Calculated properties

We ran r2SCAN+SOC on CuS$_{3}$ScSn (space group Cmc2$_{1}$, No. 36) and found that its CBM effective mass is 0.75 m0. We ran vdW-DF-C09 on substitutional Mg on the Sc site (MgSc) in FOSc (space group Fddd, No. 70) (1 in every 8 substituted) and found that its cell spin magnetic moment is 1 μ_B and its max. atomic spin moment m$_{s}$ is 0.194 μ_B. When substitutional Cd on the Sc site (CdSc) (site 3 of 4) in InN$_{6}$Sc$_{4}$Y (space group P3m1, No. 156) (1 in every 12 substituted) is calculated with HSE06, the substitution energy E$_{sub}$ is 6.90 eV. We ran PBEsol on Zn2NI (space group Pnma) and found that its atomic volume is 19.3 Å³/atom. When a neutral In monovacancy (VIn) (site 2 of 2) in In$_{3}$N$_{6}$Sc$_{2}$Y (space group P4/mmm, No. 123) (48-atom simulation cell) is calculated with r2SCAN+D3(BJ) (remark: doubtful: the moment doesn't fit the electron count, so bands are partly filled on this k-mesh), the cell spin magnetic moment is 2.561 μ_B and the max. atomic spin moment m$_{s}$ is 0.280 μ_B. When Pt2Zn3Ge2 (space group P63/mmc) is calculated with optB86b-vdW, the density of states N(E) averaged over approximately E$_{F}$ ± 0.4 eV is 0.288 states/eV per atom. When the (010) surface of Ag6ZnGa5 (space group C2/m) (4.4 Å film) is calculated with r²SCAN, the average nearest-neighbor distance is 2.768 Å, the vertical distance between the film's topmost and bottommost nuclei is 3.146 Å and the min. internuclear distance is 2.752 Å. When NbS$_{3}$SeW (space group P1, No. 1) is calculated with r2SCAN-L, the density of states N(E) averaged over approximately E$_{F}$ ± 0.4 eV is 0.446 states/eV per atom. When a neutral Pd monovacancy (VPd) in Li$_{2}$O$_{6}$PdTe (space group R3, No. 146) (40-atom simulation cell) is calculated with LDA, the theoretical largest E$_{g}$ near the Fermi energy is 1.777 eV and the theoretical electronic gap between occupied and empty levels is 0.037 eV. When a (110) slab of Ir$_{5}$Nb$_{4}$V (space group P4/mmm, No. 123) (d$_{slab}$ = 4.0 Å) is calculated with HSE12, the work function φ is 4.45 eV. When a (001) slab of N$_{2}$TiZr$_{2}$ (space group C2/m, No. 12) (d$_{slab}$ = 11.3 Å) is calculated with r2SCAN+D3(BJ), the surface energy is 2.67 J m⁻². We ran r²SCAN on Zr2FePtSb2 (space group I-42d) and found that its ΔH$_{f}$ is -0.84 eV per atom.